Task: estimate the vdW-DF-cx result for the point defect Ru_Ir in IrSr3LiO6 (space group R-3c) (1 in 4).
Answer: density of states within about 0.4 eV of the Fermi level 0.364 states/eV per atom, spin polarisation near the Fermi level -34.30 %, net spin moment of the cell 8.957 μB and largest spin moment on one atom 1.773 μB

Task: estimate the r2SCAN+rVV10 result for Na substituting for Li (site 1 of 2) in Li2ZnSnSe4 (space group Pc) (1 in 8) (remark: doubtful: it includes the strain energy of another functional's geometry).
Answer: substitution energy 0.37 eV

Q: What does SCAN+rVV10 give for AlNiRu2Ti2 (space group P3m1)?
A: The density of states within about 0.4 eV of the Fermi level is 0.720 states/eV per atom.

Q: What does r2SCAN+D3(BJ) give for ReW3Se4Te4 (space group Imm2)?
A: The density of states within about 0.4 eV of the Fermi level is 0.197 states/eV per atom, the shear modulus (Hill average) is 30.38 GPa, the Young's modulus (Hill average) is 73.83 GPa and the Poisson's ratio (Hill average) is 0.215.

Q: What does PBEsol give for W2Nb2TaSi10 (001) (space group Fmmm) (11.4 Å film)?
A: The density of states within about 0.2 eV of the Fermi level is 0.529 states/eV per atom.

Task: estimate the PBEsol result for Ca5As4P4 (010) (space group C2/m) (18.1 Å film).
Answer: electron affinity 2.70 eV

Q: What does r2SCAN+SOC give for SnSi4CGe4 (space group I-4m2)?
A: The density of states within about 0.4 eV of the Fermi level is 0.130 states/eV per atom.

Q: What does r2SCAN+SOC give for RhCr (110) (space group P4/mmm) (11.1 Å film)?
A: The work function is 4.48 eV.

Q: What does HSE06 give for the point defect I_Te in CuSc4Te (space group P21/m) (1 in 4)?
A: The density of states within about 0.4 eV of the Fermi level is 0.656 states/eV per atom.

Q: What does PET-OMat-S (machine-learned potential) give for PdV4Ta4 (space group Cm)?
A: The formation energy is -0.05 eV/atom.

Q: What does r2SCAN+SOC give for AgYS2 (100) (space group P2/m) (13.0 Å film)?
A: The computed smallest direct gap is 2.480 eV.

Task: estimate the r2SCAN+SOC result for the point defect Li_Mg in W2MgO6 (space group Pmn21) (1 in 4).
Answer: density of states within about 0.4 eV of the Fermi level 0.288 states/eV per atom

Q: What does N12 give for GaB2P3 (100) (space group Imm2) (10.1 Å film)?
A: The ionization potential is 5.21 eV.

Q: What does r²SCAN give for a neutral Cu vacancy in AgCuHgGeSe4 (space group I-4) (32-atom cell)?
A: The mean outward shift of the defect site's first shell of neighbours is -0.103 Å and the largest shift of a host atom is 0.200 Å.

Task: estimate the r2SCAN+D3(BJ)-ATM result for Ti4BaO6 (space group P4/mmm).
Answer: density of states within about 0.4 eV of the Fermi level 0.428 states/eV per atom

Task: estimate the PBEsol result for the point defect C_i^{0} in Pt2MnZr (space group P4/mmm) (32-atom cell, from the pure elements).
Answer: formation energy 1.41 eV

Q: What does HSE06 give for Mn5FeCo6 (space group Cmmm)?
A: The computed band gap is 0.00 eV.

Q: What does HSE06 give for Al3AgNi2 (11-20) (space group P3m1) (5.6 Å film)?
A: The work function is 4.26 eV.

Task: estimate the PBEsol result for the point defect v_Ba^{0} in ScBaB2O6 (space group R-3) (40-atom cell, from the pure elements).
Answer: formation energy 10.36 eV

Task: estimate the TM result for Cu2AuRh (space group P4/mmm) (remark: doubtful: it includes the strain energy of another functional's geometry).
Answer: formation energy 0.06 eV/atom

Task: estimate the MACE-MPA-0 (machine-learned potential) result for Au substituting for Pd (site 2 of 3) in La2Pd4BiSb3 (space group P-4m2) (1 in 16).
Answer: substitution energy 0.67 eV

Q: What does PBEsol give for ZnCuIr2 (space group P4mm)?
A: The lowest optical phonon at the zone centre (negative if imaginary) is 111.1 cm⁻¹.

Task: estimate the HSEsol result for thortveitite-type Sc2Ge2O7 (space group C2/m).
Answer: computed widest gap near the Fermi level 6.416 eV and computed gap between filled and empty levels 6.416 eV

Q: What does r2SCAN+rVV10 give for MoScC2 (11-20) (space group P63/mmc) (6.2 Å film)?
A: The work function is 3.76 eV.